DFT results

At the r²SCAN level, LaCu4Zn2 [I4/mmm] shows a crystallographic density Dx of 8.11 g/cm³, an atomisation energy per atom of 3.41 eV atom⁻¹ and a density of states at the Fermi energy of 0.407 per eV per atom.

At the r2SCAN+rVV10 level, Bi3NF6 [Pbcm] shows a crystallographic density Dx of 8.71 g/cm³, a signed distance to the hull of all other phases (positive above) of 104 meV per atom and an atomisation energy per atom of 3.81 eV atom⁻¹.

At the r²SCAN level, SrTiN2 [P4/nmm] shows a crystallographic density Dx of 4.68 g/cm³, a signed distance to the hull of all other phases (positive above) of -136 meV per atom and an atomisation energy per atom of 5.62 eV atom⁻¹.

According to r2SCAN+rVV10, BiCdO2I [Cmcm] has a crystallographic density Dx of 7.74 g/cm³, a signed distance to the hull of all other phases (positive above) of 25 meV per atom and an atomisation energy per atom of 3.37 eV atom⁻¹.

At the r2SCAN+U level, Ni3MoO4(TeO3)2 [P212121] shows a crystallographic density Dx of 5.11 g/cm³ and a signed distance to the hull of all other phases (positive above) of -2 meV per atom.

According to r²SCAN, LiLaMn2O6 [R32] has a crystallographic density Dx of 5.68 g/cm³ and an atomisation energy per atom of 5.37 eV atom⁻¹.

According to r2SCAN+D4, Ga2Se2S [Imm2] has a crystallographic density Dx of 4.61 g/cm³ and a signed distance to the hull of all other phases (positive above) of 7 meV per atom.

According to PBE, In2TiCl6 [Fm-3m] has a crystallographic density Dx of 3.25 g/cm³, a signed distance to the hull of all other phases (positive above) of -4 meV per atom and an atomisation energy per atom of 3.36 eV atom⁻¹.

According to r2SCAN+U, Cr2UO6 [P-31m] has a crystallographic density Dx of 7.25 g/cm³ and a signed distance to the hull of all other phases (positive above) of -19 meV per atom. When Cr2UO6 (phase not stated) is measured, the density is 7.31 g/cm³ (calculated from X-ray cell, powder X-ray diffraction).

At the r²SCAN level, Pd2AgSi [P4/mmm] shows a crystallographic density Dx of 9.76 g/cm³, a signed distance to the hull of all other phases (positive above) of 124 meV per atom, an atomisation energy per atom of 4.32 eV atom⁻¹ and a density of states at the Fermi energy of 0.24 per eV per atom.

According to vdW-DF-cx, CsLiPtSe3 [P21/m] has a crystallographic density Dx of 6.23 g/cm³.

According to r²SCAN, VIrSi [Pnma] (NM calculation) has a crystallographic density Dx of 11.01 g/cm³, an atomisation energy per atom of 6.20 eV atom⁻¹ and a density of states at the Fermi energy of 0.31 per eV per atom.

According to r²SCAN, CsCo2O(BO3) [P-62c] has a crystallographic density Dx of 4.61 g/cm³, a signed distance to the hull of all other phases (positive above) of 110 meV per atom and an atomisation energy per atom of 5.16 eV atom⁻¹.

At the PBE level, Co2Pt [Cmcm] shows a crystallographic density Dx of 13.68 g/cm³, a signed distance to the hull of all other phases (positive above) of 22 meV per atom, an atomisation energy per atom of 5.26 eV atom⁻¹ and a density of states at the Fermi energy of 0.72 per eV per atom.

According to r²SCAN, Rb3LiO2 [P42/mnm] has a crystallographic density Dx of 3.49 g/cm³, a signed distance to the hull of all other phases (positive above) of 52 meV per atom and an atomisation energy per atom of 2.82 eV atom⁻¹.

According to r2SCAN+D4, SiSCl2 [C2/m] has a crystallographic density Dx of 2.02 g/cm³ and a signed distance to the hull of all other phases (positive above) of 16 meV per atom. As measured, SiSCl2 (phase not stated) has a density of 2.04 g/cm³ (138 K, monoclinic, X-ray density).

At the PBE level, PaUW2B6 [P-6m2] shows a crystallographic density Dx of 12.49 g/cm³, a signed distance to the hull of all other phases (positive above) of 26 meV per atom, an atomisation energy per atom of 7.26 eV atom⁻¹ and a density of states at the Fermi energy of 0.78 per eV per atom.

At the r2SCAN+D4 level, SbOCl7 [Cm] shows a crystallographic density Dx of 2.58 g/cm³.

According to r2SCAN+rVV10, ErAuSb [F-43m] has a crystallographic density Dx of 10.77 g/cm³, a signed distance to the hull of all other phases (positive above) of 201 meV per atom and a density of states at the Fermi energy of 0.64 per eV per atom.

At the PBE level, PrBeSi [P63/mmc] shows a crystallographic density Dx of 5.03 g/cm³, a signed distance to the hull of all other phases (positive above) of -53 meV per atom and a density of states at the Fermi energy of 0.59 per eV per atom.

According to r2SCAN+U, CaCoTc2O6 [Pc] has a crystallographic density Dx of 5.89 g/cm³ and a signed distance to the hull of all other phases (positive above) of 51 meV per atom.

At the PBE level, La5Mg3 [Cmmm] shows a crystallographic density Dx of 4.85 g/cm³, a signed distance to the hull of all other phases (positive above) of 55 meV per atom, an atomisation energy per atom of 3.24 eV atom⁻¹ and a density of states at the Fermi energy of 1.43 per eV per atom.

At the PBE level, HfPt2 [P63/mmc] shows a crystallographic density Dx of 18.10 g/cm³, a signed distance to the hull of all other phases (positive above) of 73 meV per atom, an atomisation energy per atom of 6.85 eV atom⁻¹ and a density of states at the Fermi energy of 0.56 per eV per atom.

At the r2SCAN+rVV10 level, farringtonite (Mg3(PO4)2) shows a crystallographic density Dx of 2.79 g/cm³, a signed distance to the hull of all other phases (positive above) of 9 meV per atom and an atomisation energy per atom of 5.61 eV atom⁻¹. Experimentally, it has a density of 2.74 g/cm³ (farringtonite, measured specific gravity).